Computed values

AlB3As4 (No. 44) by GFN1-xTB (tight binding) (remark: doubtful: it relaxed to a cell whose proportions differ from the given one's by over 8%) -> volume 17 A^3/atom